Calculations on HgTa$_{8}$ (space group I4/mmm) with PET-MAD-S 1.6 (machine-learned potential) yield a lowest zone-center optical phonon frequency (negative if imaginary) of 54.59 cm^-1.

Calculations on CdHg3TeSe3 (space group Cm) with Stillinger-Weber (force field) yield a lowest zone-center optical phonon frequency (negative if imaginary) of 63.60 cm^-1.

With optB88-vdW, we obtain for YCaSeS (space group R3m) a lowest zone-center optical phonon frequency (negative if imaginary) of 152.1 cm^-1.

With r2SCAN meta-GGA, we obtain for PdCo$_{4}$Fe (space group P2/m) a lowest zone-center optical phonon frequency (negative if imaginary) of 99.92 cm^-1.

With PET-OMAD-S (machine-learned potential), we obtain for Au$_{5}$Ta (space group C2/m) a lowest zone-center optical phonon frequency (negative if imaginary) of 41.67 cm^-1.

With PET-MAD-S 1.6 (machine-learned potential), we obtain for CdMg3STe3 (space group R3m) a lowest zone-center optical phonon frequency (negative if imaginary) of 51.37 cm^-1.

Calculations on Cu$_{4}$Ti$_{3}$ (space group I4/mmm) (+1% biaxial strain in the (001) plane) with PET-OMat-S (machine-learned potential) yield a lowest zone-center optical phonon frequency (negative if imaginary) of 109.6 cm^-1.

Calculations on SnRhSr (space group P4/nmm) (+1% uniaxial strain along [110]) with MACE-MPA-0 (machine-learned potential) yield a lowest zone-center optical phonon frequency (negative if imaginary) of 67.45 cm^-1.